DFT results

Hf3SnN2 (space group P6_3/mmc, No. 194), neutral nitrogen vacancy, supercell of 36 atoms by r²SCAN+SOC → DOS within ~0.4 eV of E_F 0.300 states/eV per atom
TiRuPtAl (space group P4mm, No. 99), niobium atom occupying a titanium lattice site, substitution level 1/8 by DFT-r2SCAN → DOS within ~0.4 eV of E_F 0.592 states/eV per atom
La3Al4Si6 (space group P-3m1, No. 164) by DFT-r2SCAN → DOS within ~0.4 eV of E_F 0.329 states/eV per atom
Sc5PdNi4 (space group P4/mmm) by DFT-PBEsol → DOS within ~0.4 eV of E_F 0.676 states/eV per atom
V3Mo2Ru (space group P4/mmm) by DFT-HSE06 → DOS within ~0.4 eV of E_F 0.460 states/eV per atom
HfZrVS6 (space group R3, No. 146), neutral hafnium self-interstitial, supercell of 36 atoms by rVV10 → DOS within ~0.4 eV of E_F 0.387 states/eV per atom, spin polarisation of the electronic states near the Fermi level 90.77 %, total spin magnetic moment of the cell 8 Bohr magnetons, maximum site-projected spin moment 1.661 Bohr magnetons
TiWPt2Al4 (space group Pmm2), In substituting for Al (site 2 of 4), 1 in 16 by DFT-PBEsol → DOS within ~0.4 eV of E_F 0.562 states/eV per atom
La3Al2 (space group P4/mbm, No. 127), strontium atom occupying a lanthanum lattice site (6-fold site), substitution level 1/18 by DFT-r2SCAN → DOS within ~0.4 eV of E_F 1.105 states/eV per atom
Sc2Pd5Au5 (space group C2/m, No. 12), copper atom occupying a gold lattice site (next to 4 Au, 6 Pd and 2 Sc), substitution level 1/15 by r²SCAN+SOC → DOS within ~0.4 eV of E_F 0.307 states/eV per atom
TaGe (space group P2_13, No. 198), tin atom occupying a germanium lattice site, substitution level 1/16 by DFT-PBEsol → DOS within ~0.4 eV of E_F 0.382 states/eV per atom
Ba2Pt3PdGa4 (space group C222) by WC → DOS within ~0.4 eV of E_F 0.538 states/eV per atom
Ba2AgZn3In4 (space group C222) by DFT-PBEsol → DOS within ~0.4 eV of E_F 0.532 states/eV per atom
In2GeSTe2 (space group P3m1, No. 156), neutral tellurium on the sulfur site, supercell of 24 atoms by DFT (LDA) → DOS within ~0.4 eV of E_F 0.372 states/eV per atom
Ca2IrPd3Sn4 (space group P-4m2), Sc substituting for Ca, 1 in 8 by DFT-PBEsol → DOS within ~0.4 eV of E_F 0.470 states/eV per atom
RuCo2Ni2Al5 (space group Cm) by DFT-PBEsol → DOS within ~0.4 eV of E_F 0.470 states/eV per atom, spin polarisation of the electronic states near the Fermi level 1.69 %, maximum site-projected spin moment 0.649 Bohr magnetons
Zr3TiRh4 (space group P4/mmm, No. 123), tantalum atom occupying a zirconium lattice site (12-fold site), substitution level 1/12 by HSE12s → DOS within ~0.4 eV of E_F 0.647 states/eV per atom